DFT (r2SCAN) run on K2MgF4 in I4/mmm finished: volume = 14.7 Å³ per atom
hybrid DFT (HSE06) run on CsZn2(BO3)Cl2 in R32 finished: volume = 23.4 Å³ per atom